{"compound": "β-Si3N4(0001) with 6.0 F and 6.0 NH per nm²", "system": "band of the Si-F stretch of F bonded to Si (mixed with the antisymmetric Si-N stretch of NH bonded to two Si; motion of the slab's own bonds; 9 modes per cell), cell area 1.5 nm²", "method": "r²SCAN+rVV10", "remark": "such values missed their lab check in r2SCAN+rVV10", "lower end of the band's harmonic frequency range [1/cm]": 873, "maximum harmonic wavenumber among the band's modes [1/cm]": 908, "harmonic vibrational wavenumber for light polarised along the surface normal [1/cm]": 908, "harmonic wavenumber ν̃ probed by an in-plane electric field [1/cm]": 874}
{"compound": "amorphous gallium-zinc oxide (5:1 Ga:Zn)", "system": "O atom (bonded to 3 Ga; 2.65 Å from the defect) at an O vacancy holding one H (charge +1; as H on metal; the missing O was bonded to 2 Ga and 1 Zn; nearest metals Ga at 2.0 Å, Ga at 2.0 Å, Zn at 2.6 Å, Ga at 3.1 Å and Ga at 3.3 Å)", "method": "HSE06 on r²SCAN geometries", "remark": "such values missed their lab check; a learned potential made the glass", "oxygen-17 quadrupolar coupling C_Q [MHz]": 6.41}
{"compound": "amorphous gallium-zinc oxide (1:1 Ga:Zn)", "system": "Ga atom (bonded to 4 O; 2.69 Å from the defect) at interstitial H (charge -1; as H on metal; nearest metals Zn at 1.6 Å, Zn at 1.6 Å, Ga at 2.7 Å, Ga at 3.0 Å and Ga at 3.4 Å)", "method": "LAK on r²SCAN geometries", "remark": "such values missed their lab check; a learned potential made the glass; usually not the lowest form at this charge; includes a lasting rearrangement of the glass", "⁷¹Ga quadrupole coupling constant (C_Q) [MHz]": 13.2}
{"compound": "aq. reaction producing ZnF(OH)(H₂O)₂ + SeH₂ from HF + Zn(OH)(SeH)(H₂O)₂", "system": "non-ionized species at 1 mol·L⁻¹ in pure water, solvent not modeled explicitly", "method": "r²SCAN-D4/SMD//B3LYP-D4", "remark": "checked against only a few measurements; the continuum hydrates HF too weakly", "ΔG of reaction (25 °C) [kJ mol⁻¹]": 9.6}
{"compound": "a-Si:H supercell of composition H₁₂Si₁₀₈ (hydrogen atomic fraction 10%)", "system": "reaction Si-H + NH3 → Si-NH2 + H2 of one molecule with one Si-H bond, low-product site with a 1.51 Å Si–H bond, target Si bound to 1 H and 3 Si, leaving H bound to 1 Si", "method": "transition-state theory on r²SCAN+rVV10", "remark": "not checked against measurements; a learned potential made the glass; some cells of the glass have a lower form; the highest of 2 saddles; no tunnelling or back reaction", "log10 of the reaction rate per bond in s⁻¹ at 400 °C, in equilibrium with the gas at 1 bar": -0.3, "log10 of the reaction rate per bond in s⁻¹ at 900 °C, in equilibrium with the gas at 1 bar": 2.1}
{"compound": "cubic scandium oxide", "system": "Sc-site Mg (MgSc), 6-fold O-coordinated Sc site, mean distance 2.12 Å, total magnetic moment 2 μB for q = +1 and 1 μB for q = 0", "method": "r2SCAN", "remark": "the same atoms are lower as another defect; one charge would lose its carrier to a band; such energies were too low in their lab check", "Eem^vert (e⁻ capture, initial q = +1) [eV]": 3.82, "optical ionization energy (vertical) for hole detrapping from charge +1 [eV]": 0.62}
{"compound": "amorphous indium-gallium oxide (1:1 In:Ga)", "system": "Ga atom (bonded to 4 O; 2.67 Å from the defect) at an O vacancy with one H 2.6 Å away (charge -1; as H on metal; the missing O was bonded to 2 In and 1 Ga; the metals nearest to the vacant site are Ga at 1.6 Å, In at 1.9 Å, In at 2.0 Å, Ga at 3.6 Å and In at 3.7 Å)", "method": "HSE06 on r²SCAN geometries", "remark": "such values missed their lab check; a learned potential made the glass; metals trap two of the electrons, and in HSE06 such forms are almost never as stable as charge +1", "⁷¹Ga quadrupole coupling constant (C_Q) [MHz]": -23.0}
{"compound": "CdTe (F-43m) with Na replacing 1.56% of the Cd atoms (2.3×10²⁰ cm⁻³)", "system": "ordered neutral dopants, r2SCAN+rVV10 lattice parameters of the pristine host, spin-orbit coupling neglected", "method": "r2SCAN", "remark": "not checked against measurements", "number of valence-band holes per acceptor": 1}
{"compound": "baddeleyite-type hafnium oxide", "system": "Si-Li pair (Si_Hf–Liᵢ), ground-state configuration in each charge state", "method": "DD-r²SCAN", "remark": "not checked against measurements", "relaxation volume (charge state +1, electron reservoir at the VBM) [Å³]": -4.7, "relaxation volume ΔV_rel of the +1 charge state, Fermi energy at the conduction band edge [Å³]": -3.5, "sensitivity of the defect formation energy to biaxial tensile strain in the (001) plane, charge state +1, electron chemical potential at the VBM [meV/%]": 258, "strain derivative of the defect formation energy under uniaxial tension along [100], charge state +1, Fermi level at the VBM [meV/%]": 94}
{"compound": "zinc-blende ZnS", "system": "vacancy on the S sublattice (VS), net spin moment: 1 μB for charge +1, 0 μB for charge 0", "method": "HISS + one-dimensional multiphonon theory with HSE06 coupling", "remark": "one charge is never the lowest (negative U); one vibration describes it poorly; other routes probably dominate; such values missed their lab check badly, and real capture can be far faster", "direct multiphonon-emission cross section for conduction-band electron capture at 300 K, q = +1 [cm²]": 1.2e-16}
{"compound": "polar orthorhombic (Pca21) HfO₂ with Lu on 6.25% of the cation sites and compensating vacancies on 1.56% of the O sites", "system": "(111) film, 0% biaxial strain, Hf₃₀Lu₂O₆₃ SQS cell, homogeneous polarization switching via the tetragonal phase", "method": "r²SCAN+rVV10", "remark": "not checked against measurements", "polarisation switching barrier [meV per formula unit]": 67.9, "energy of the switched state referenced to the as-built state, dopants staying on the same sites [meV per formula unit]": 11.5, "spontaneous polarisation along c, taken as half the switched charge [μC cm⁻²]": 49.8, "out-of-plane component of the spontaneous polarization (Ps) [μC cm⁻²]": 29.0}
{"compound": "NH₂/NH₃-terminated GaN(0001) (3:1, one adsorbate on each top Ga atom)", "system": "C atom (in C2H3O2, which has no bond to the surface; bonded to 2 O and C) of reacted acetic acid (split into C2H3O2 (with no bond to the surface) and H (on N)), at a coverage of 0.95/nm²", "method": "r²SCAN on r²SCAN+rVV10 geometries", "remark": "the slab has an unscreened polarization field; other products may be lower", "initial-state Bader charge of C (no core hole) [e]": 1.68, "C Bader charge (core-hole state, incl. hole charge) [e]": 0.46, "adsorbate's uptake of Bader electrons in response to core ionisation (overstates the charge transfer)": 0.14}
{"compound": "amorphous In-Ga-Zn oxide (In:Ga:Zn = 2:1:3)", "system": "Ga atom (bonded to 5 O; 3.66 Å from the defect) at an O vacancy holding one H (charge +1; as H on metal; the missing O was bonded to 3 In and 1 Zn; nearest metals In at 2.0 Å, In at 2.1 Å, Zn at 2.5 Å, In at 2.6 Å and Zn at 3.2 Å)", "method": "r2SCAN", "remark": "not checked against measurements; a learned potential made the glass; without the cell's charged background, about 0.2 eV higher per unit of positive charge; with the core hole its sign may differ", "initial-state chemical shift of the Ga 1s binding energy from its mean in the defect-free film [eV]": 0.06, "initial-state Ga 1s core-level shift (CLS) from the same atom's binding energy in the pristine structure [eV]": 0.17}
{"compound": "reaction Ru(Me-amd)2(CO)2* → Ru(CH3NC(CH3)NCH2)(Me-amd)(CO)2* + H* on Ru(0001)", "system": "Me-amd: N,N'-dimethylacetamidinate", "method": "RPBE//rev-vdW-DF2", "forward barrier Ea,fwd, referenced to the adsorbed reactant [eV]": 0.46, "transition-state energy relative to the gas-phase reactant [eV]": -0.32}
{"compound": "HCl adsorbed on Si-terminated NiSi2(111) precovered with 10.4 Si per nm²", "system": "1.15 nm² cell", "method": "rev-vdW-DF2", "Bader net charge Q_ads [e]": -0.16, "adsorption-induced work function change [eV]": 0.24, "largest harmonic frequency of the adsorbed species [1/cm]": 1831}
{"compound": "Ge dangling bond (Ge_3≡Ge•) with added H near the GeO₂/Ge(110) interface", "system": "0.9 angstroms inside the germanium from interface 1", "method": "r2SCAN", "remark": "one site in one model; shallow levels aren't counted; a lower structure may be missing", "most stable charge state over the full Ge bandgap [e]": 0.00}
{"compound": "interstitial B beneath the mixed Si/Ti-terminated (131) surface of C54 TiSi₂", "system": "a < b < c setting, B coverage 1.4 nm⁻², lowest-energy site at 2.15–4.3 Å depth", "method": "r²SCAN+rVV10 on rescaled rev-vdW-DF2 geometries", "remark": "the same calculation in rev-vdW-DF2 missed its lab check on pure metals", "absorption energy of B relative to BH₃(g) − 3/2 H₂(g) (negative = exothermic) [eV]": -0.50, "energy relative to adsorbed B [eV]": 0.31}
{"compound": "silicon dangling bond with two O back-bonds and one Si back-bond near the SiO₂/Si(110) interface", "system": "1.4 Å into the amorphous SiO2 from interface 1, total charge 0, reaction: Si• + NH3 → Si-NH2 + H", "method": "HISS + transition-state theory with a kT/h prefactor", "remark": "one path at one site in one model; the bonds that change differ from those named; the released atom ends up bonded, not free; only one step of a longer route, starting from an intermediate; not checked against measurements", "common logarithm of the zero-point-corrected back-reaction rate in s⁻¹ at 125 °C": 6.1, "common logarithm of the zero-point-corrected back-reaction rate in s⁻¹ at 400 °C": 9.1}
{"compound": "isolated Pd atom on H–Si(111) with one H bonded to every outermost Si atom", "method": "transition-state theory on HSE06//r²SCAN+rVV10 with r²SCAN+rVV10's prefactor", "remark": "the same calculation in r2SCAN+rVV10 missed its lab check on barriers; the adatom is metastable, as it's lower once it enters or rearranges the surface; it lies within the top layers, so is no ordinary adatom; the saddle lies beneath the surface", "hop frequency per pathway in the easiest direction at 25 °C [s⁻¹]": 3.3e+08, "hop frequency per pathway in the easiest direction at 100 °C [s⁻¹]": 2e+09, "hop frequency per pathway in the easiest direction at 250 °C [s⁻¹]": 1.5e+10, "hop frequency per pathway in the easiest direction at 400 °C [s⁻¹]": 4.7e+10}
{"compound": "Rh", "space_group": "Fm-3m", "system": "cleavage through a sheet of Nb on Rh sites in the (111) plane, 4.0 Nb per nm² or 1 per 4 primitive cells of the plane, neutral cell, cut between atomic planes 2.19 Å apart", "method": "RPBE on rescaled r²SCAN geometries", "remark": "not checked against measurements; may be of another magnetic state", "energy per unit cross-sectional area to cleave into two relaxed surfaces [J/m^2]": 3.91}
{"compound": "a-In–Ga–Zn–O with cation ratio In:Ga:Zn = 2:3:1", "system": "Ga atom (bonded to 5 O at 1.83 to 2.11 Å), quenched structure 7, no defects", "method": "r2SCAN", "remark": "such values missed their lab check; a learned potential made the glass", "⁷¹Ga quadrupole coupling constant (C_Q) [MHz]": 13.4, "asymmetry parameter η of the electric field gradient tensor": 0.80}
{"compound": "reactant complex of the gas-phase abstraction Cu(P(CH3)3)(acac) + NH2 → Cu(P(CH2)(CH3)2)(acac) + NH3", "system": "doublet; acac: acetylacetonate", "method": "r²SCAN-D4//ωB97X-D3(BJ)", "remark": "not checked against measurements", "enthalpy minus the summed enthalpies of the isolated reactants, all at 298 K [kJ mol⁻¹]": -117.1}
{"compound": "Si–O bond scission in aqueous Si(OSiH₃)₂F-OSiH₃, a molecular model of SiO₂, by H2O with the aid of H₃PO₄", "system": "plus 3 explicit H2O, etchant conc. 1 M, proceeding associatively", "method": "B3LYP-D4/C-PCM", "remark": "this method missed its lab check", "free energy difference at 25 °C between the two points that fix the ωB97M-V barrier (upper minus lower) [kJ mol⁻¹]": 58.8}
{"compound": "cubic BN (boron nitride)", "space_group": "F-43m, #216", "system": "B-site Mn (MnB), net spin moment: 2 μB for charge +2, 1 μB for charge +1", "method": "HSE06", "ΔQ (+2/+1) [amu^½ Å]": 0.38, "largest atom displacement on changing charge state, +2/+1 [Å]": 0.03}
{"compound": "amorphous In-Ga-Zn oxide (In:Ga:Zn = 4:1:1)", "system": "In atom (bonded to 5 O; 3.93 Å from the defect) at interstitial H (charge -1; as a hydroxyl; nearest metals In at 2.5 Å, In at 2.5 Å, Zn at 2.5 Å, In at 2.8 Å and In at 3.0 Å)", "method": "LAK on r²SCAN geometries", "remark": "such values missed their lab check, which had only other elements; a learned potential made the glass; metals trap two of the electrons, and in HSE06 such forms are almost never as stable as charge +1; includes a lasting rearrangement of the glass", "¹¹⁵In C_Q [MHz]": -223}
{"compound": "amorphous In-Ga-Zn oxide (In:Ga:Zn = 5:1:6)", "system": "O atom (neighbours Zn at 1.93 Å (which has 4 O), Zn at 1.94 Å (4 O), Ga at 2.02 Å (5 O), In at 2.25 Å (6 O)), defect-free, quenched sample 6", "method": "r2SCAN", "remark": "not checked against measurements; a learned potential made the glass", "initial-state chemical shift of the O 1s binding energy from its mean in the defect-free film [eV]": -0.29}
{"compound": "α-cristobalite SiO2(101) with 4.9 single silanols per nm²", "system": "band of the bend of OH bonded to Si (the higher in wavenumber of 2 such; one mode per cell) at the reacting site after the step O-H* + Hf(OMe)4 → O-Hf(OMe)3* + MeOH, 1.6 nm² cell", "method": "r²SCAN+rVV10", "remark": "not checked against measurements; the product may have lower forms", "per-cell infrared absorption intensity for light polarized normal to the surface [km/mol]": 0.3}
{"compound": "−1.5% biaxially strained Si(001)-2×1 with H termination", "system": "neutral In atom on Si's site, 2.29 nm² supercell", "method": "HSE06-D3(BJ)//r²SCAN+rVV10", "remark": "its electronic state is in doubt; its k-points omit Γ, so the gap may be too wide", "calculated gap of the thin slab with its surface states (with In in the fourth atomic layer (between the dimer rows)) [eV]": 0.31, "highest occupied level of the slab (with In in the fourth atomic layer (between the dimer rows), relative to vacuum) [eV]": -5.08, "lowest unoccupied level of the slab (with In in the fourth atomic layer (between the dimer rows), relative to vacuum) [eV]": -4.78, "calculated gap of the thin slab with its surface states (with In in the fourth atomic layer (under a dimer row)) [eV]": 0.28, "highest occupied level of the slab (with In in the fourth atomic layer (under a dimer row), relative to vacuum) [eV]": -5.07, "lowest unoccupied level of the slab (with In in the fourth atomic layer (under a dimer row), relative to vacuum) [eV]": -4.79}
{"compound": "Si-H cleavage reaction between F⁻(aq) and the SiH(GeH₃)(OH)-H cluster model of SiGe", "system": "plus 3 explicit H2O, etchant conc. 1 M, proceeding associatively", "method": "PBE0-D3(BJ)/SMD//B3LYP-D4", "remark": "this method missed its lab check; the change with temperature is unreliable; rough, as its top isn't a saddle", "log10(k_Eyring/s⁻¹) per bond at 80 °C with 1 mol/L etchant": -0.7}
{"compound": "fluorinated ZnO(10-10) surface of wurtzite, 11.9 F per nm²", "system": "Cl atom (in Cl3Ti; bonded to Ti, and to 2 Zn of the surface) of reacted TiCl4 (split into Cl3Ti (on F, O and Zn) and Cl (on Zn)), at a coverage of 0.75/nm²", "method": "HSE06 ΔSCF on r²SCAN+rVV10 geometries", "remark": "its lab check passed, but had no case like this; the surface is metastable, as it has a lower form; other products may be lower", "Cl 2p3/2 core-level binding energy (CLBE, from the surface's pre-adsorption vacuum level, aligned to one measured peak) [eV]": 206.18}
{"compound": "SiFCH3 adsorbed on Mo/Si-terminated tetragonal MoSi2(110)", "method": "RPBE//rev-vdW-DF2", "remark": "the same calculation in rev-vdW-DF2 missed its lab check", "energy of formation from CH₄(g), SiH₄(g), HF(g) and H₂(g) [eV]": -0.94}
{"compound": "densified a-SiO₂ with one extra Co atom", "system": "q = +3, EF = Eg/2 above the VBM, average of the lowest-energy sites of all cells", "method": "r2SCAN", "remark": "not checked against measurements; the glass is a bond-switching model; charge or spin leaves the guest in some cells", "dissolution energy relative to bulk Co [eV]": 7.61, "solution energy relative to a free Co atom [eV]": 2.98}